First-principles data

According to PBEsol, the rutile phase of TiO$_2$ ((110) film at +1% biaxial strain, space group Imma, the ideal rutile cell's axes a ≤ b) (remark: the same calculation in r2SCAN+rVV10 missed its lab check; r2SCAN+rVV10 missed a lab check of how strain shifts anatase's soft mode; undoped rutile TiO2 comes out much too soft) has a frequency of the soft mode polarized along a of 83 cm^-1, a soft-mode frequency along the b axis of 83 cm^-1, an ω$_{soft}$ (E ∥ c) of 21 cm^-1, a soft-mode share of the a-axis lattice permittivity of 0.28, a relative weight of the soft mode in the phonon part of the permittivity (E ∥ b) of 0.28 and a soft-mode dielectric strength normalised to the sum over all polar phonons (E ∥ c) of 0.20. At the LDA level, Mg-doped anatase TiO$_2$ with 1 Mg on the Ti sublattice and 2 H at interstitial sites per 8 f.u. (most stable configuration found, fully relaxed cell, P1 symmetry, ideal anatase axes with a ≤ b) (remark: the same calculation in r2SCAN+rVV10 missed its lab check) shows a frequency of the soft mode polarized along a of 132 cm^-1, a soft-mode frequency along the b axis of 130 cm^-1, an ω$_{soft}$ (E ∥ c) of 313 cm^-1, a soft-mode share of the a-axis lattice permittivity of 0.15, a relative weight of the soft mode in the phonon part of the permittivity (E ∥ b) of 0.16 and a soft-mode dielectric strength normalised to the sum over all polar phonons (E ∥ c) of 0.26.